First-principles data

crystal, symmetry, system, measured, method, remark, result
LaPtPdAu, Pmmm, -, -, PBEsol+SOC, -, D(E) averaged from about 0.2 eV below to about 0.2 eV above E_F 0.280 states/eV per atom; mean magnitude of the group velocity on the Fermi surface 4.591 10⁵ m/s
NbVRu2, P4/mmm, -, -, DFT-r2SCAN, -, D(E) averaged from about 0.2 eV below to about 0.2 eV above E_F 1.488 states/eV per atom; mean magnitude of the group velocity on the Fermi surface 3.359 10⁵ m/s
HfAu₂Mg, P4/mmm, -, -, DFT-r2SCAN, -, "D(E) averaged from about 0.2 eV below to about 0.2 eV above E_F 0.654 states/eV per atom; mean magnitude of the group velocity on the Fermi surface 5.304 10⁵ m/s; unscreened plasma energy averaged over polarisation directions 6.180 eV; in-plane Drude plasma frequency 6.345 eV; ħω_p,c 5.837 eV; (ρλ)_avg over directions 9.561 10⁻¹⁶ Ω m²"
NiAu3, P4/mmm, -3% biaxial strain in the (001) plane, -, r2SCAN+rVV10, -, D(E) averaged from about 0.2 eV below to about 0.2 eV above E_F 0.574 states/eV per atom; mean magnitude of the group velocity on the Fermi surface 5.431 10⁵ m/s; energy relative to the unstrained structure 6.142 meV per atom; direction-averaged in-plane stress σ_ip (positive for tension) -1.912 GPa
ZrCoAl₅, P4/mmm, -, -, AM05, -, D(E) averaged from about 0.2 eV below to about 0.2 eV above E_F 0.339 states/eV per atom
BaPdAgSnGe, Imm2, -, -, MS-PBEl, -, D(E) averaged from about 0.2 eV below to about 0.2 eV above E_F 0.533 states/eV per atom
MoRh₆Si, P4/mmm, -, -, DFT-PBEsol, -, D(E) averaged from about 0.2 eV below to about 0.2 eV above E_F 0.634 states/eV per atom
Mo₆RhAl, Pm3̄, -, -, r2SCAN+SOC, "doubtful: the average over energy may be far from the value at the Fermi level itself, and can even change the other way", D(E) averaged from about 0.2 eV below to about 0.2 eV above E_F 0.958 states/eV per atom
NbMoSe₃Te, P3m1, -, -, rVV10, -, D(E) averaged from about 0.2 eV below to about 0.2 eV above E_F 0.562 states/eV per atom
Sn₃CSi, R3m, -, -, DFT-PBEsol, -, D(E) averaged from about 0.2 eV below to about 0.2 eV above E_F 0.235 states/eV per atom
Sc₂BiAs, R3̄m, -, -, DFT-r2SCAN, -, D(E) averaged from about 0.2 eV below to about 0.2 eV above E_F 0.187 states/eV per atom; mean magnitude of the group velocity on the Fermi surface 6.099 10⁵ m/s
Co2AlSi, P4/mmm, -, -, DFT-PBEsol, -, D(E) averaged from about 0.2 eV below to about 0.2 eV above E_F 0.377 states/eV per atom; mean magnitude of the group velocity on the Fermi surface 4.476 10⁵ m/s; spin polarisation in the vicinity of the Fermi level 30.96 %; isotropic shear modulus μ (Hill approximation) 115.1 GPa; E_VRH 293.9 GPa; c11 392.6 GPa
VRuPtAu, Pmmm, "+3% biaxial strain in the (100) plane, other dimensions held", -, DFT-PBEsol, -, D(E) averaged from about 0.2 eV below to about 0.2 eV above E_F 1.019 states/eV per atom; mean magnitude of the group velocity on the Fermi surface 2.631 10⁵ m/s; spin polarisation in the vicinity of the Fermi level 51.60 %; highest spin moment of any atom 0.962 Bohr magnetons; energy relative to the unstrained structure 41.15 meV per atom; direction-averaged in-plane stress σ_ip (positive for tension) 14.01 GPa
PtNi₇, Fm3̄m, -, -, DFT-HSE06, -, D(E) averaged from about 0.2 eV below to about 0.2 eV above E_F 0.257 states/eV per atom; spin polarisation in the vicinity of the Fermi level -39.58 %; highest spin moment of any atom 1.134 Bohr magnetons
VSi, P213, -, -, DFT-HSE06, -, D(E) averaged from about 0.2 eV below to about 0.2 eV above E_F 0.303 states/eV per atom
BaCaIrAgN, Imma, +1% (001) biaxial strain, -, AM05, -, D(E) averaged from about 0.2 eV below to about 0.2 eV above E_F 0.423 states/eV per atom
CaLa₂Zn, P4/mmm, -1.6% (100) biaxial strain, -, DFT-r2SCAN, -, D(E) averaged from about 0.2 eV below to about 0.2 eV above E_F 1.047 states/eV per atom; energy relative to the unstrained structure 1.920 meV per atom; direction-averaged in-plane stress σ_ip (positive for tension) -0.603 GPa
NbVB₈, C2/m, -, -, HISS, -, D(E) averaged from about 0.2 eV below to about 0.2 eV above E_F 0.252 states/eV per atom
Zr₃Ga, P6₃/mmc, -, -, TPSS, -, D(E) averaged from about 0.2 eV below to about 0.2 eV above E_F 0.897 states/eV per atom
Ni4N, Pm-3m, -0.8% biaxial strain in the (001) plane, -, DFT-r2SCAN, -, D(E) averaged from about 0.2 eV below to about 0.2 eV above E_F 1.363 states/eV per atom; spin polarisation in the vicinity of the Fermi level -64.86 %; highest spin moment of any atom 0.784 Bohr magnetons; energy relative to the unstrained structure 1.778 meV per atom; direction-averaged in-plane stress σ_ip (positive for tension) -3.652 GPa
TiMoPd, P4/nmm, -, -, DFT-PBEsol, -, D(E) averaged from about 0.2 eV below to about 0.2 eV above E_F 0.650 states/eV per atom; isotropic shear modulus μ (Hill approximation) 83.61 GPa; E_VRH 220.1 GPa; c11 309.9 GPa; c12 154.6 GPa; c13 151.2 GPa
Ti3Cd2, R-3m, on the lattice of Ti3Al2, -, PBEsol+SOC, -, D(E) averaged from about 0.2 eV below to about 0.2 eV above E_F 1.098 states/eV per atom; highest spin moment of any atom 0.674 Bohr magnetons; magnitude of the largest atomic orbital magnetic moment 0.011 Bohr magnetons
PtSi4C4Sn, P3m1, +1.5% biaxial strain in the (11-20) plane, -, HSE12s+SOC, -, D(E) averaged from about 0.2 eV below to about 0.2 eV above E_F 0.133 states/eV per atom; energy relative to the unstrained structure 7.120 meV per atom; direction-averaged in-plane stress σ_ip (positive for tension) 6.103 GPa
Sn4SiGe3, Pmm2, -, -, DFT (LDA), -, D(E) averaged from about 0.2 eV below to about 0.2 eV above E_F 0.129 states/eV per atom
CrFeCoGe, F4̄3m, -, -, OFR2, doubtful, D(E) averaged from about 0.2 eV below to about 0.2 eV above E_F 0.720 states/eV per atom; mean magnitude of the group velocity on the Fermi surface 1.795 10⁵ m/s; spin polarisation in the vicinity of the Fermi level 41.27 %; highest spin moment of any atom 2.688 Bohr magnetons
NiAgCu₃, Imm2, +3% (001) biaxial strain, -, DFT-PBEsol, -, D(E) averaged from about 0.2 eV below to about 0.2 eV above E_F 0.449 states/eV per atom; energy relative to the unstrained structure 12.83 meV per atom; direction-averaged in-plane stress σ_ip (positive for tension) 5.647 GPa
YTiAu₂Ge₂, P3m1, -, -, DFT-PBEsol, -, D(E) averaged from about 0.2 eV below to about 0.2 eV above E_F 0.590 states/eV per atom; isotropic shear modulus μ (Hill approximation) 45.05 GPa; E_VRH 119.2 GPa; c11 211.7 GPa; c12 117.7 GPa; c13 75.67 GPa
Ba₂Cu, I4/mmm, -, -, rev-vdW-DF2, -, D(E) averaged from about 0.2 eV below to about 0.2 eV above E_F 0.903 states/eV per atom; mean magnitude of the group velocity on the Fermi surface 4.005 10⁵ m/s
YPt₂Ge₂, I4/mmm, -, -, r2SCAN+rVV10, -, D(E) averaged from about 0.2 eV below to about 0.2 eV above E_F 0.491 states/eV per atom
Hf2Zr3Rh, R-3m, on the lattice of Hf2Ti3Rh, -, DFT-PBEsol, -, "D(E) averaged from about 0.2 eV below to about 0.2 eV above E_F 0.939 states/eV per atom; unscreened plasma energy averaged over polarisation directions 3.874 eV; in-plane Drude plasma frequency 3.666 eV; ħω_p,c 4.260 eV; (ρλ)_avg over directions 12.89 10⁻¹⁶ Ω m²; ρ_0λ within the basal plane 14.07 10⁻¹⁶ Ω m²"
Y₂Zr₂Ag, I4/mmm, -, -, r2SCAN+SOC, -, D(E) averaged from about 0.2 eV below to about 0.2 eV above E_F 1.204 states/eV per atom
L12 Ni3Fe, Pm-3m, -, "ordered moment 2.97 μB (Cu3Au type (L1_2), for Fe, 298 K, neutron diffraction and magnetization)", DFT-PBEsol, -, D(E) averaged from about 0.2 eV below to about 0.2 eV above E_F 0.732 states/eV per atom; mean magnitude of the group velocity on the Fermi surface 3.262 10⁵ m/s; spin polarisation in the vicinity of the Fermi level -59.26 %; highest spin moment of any atom 2.871 Bohr magnetons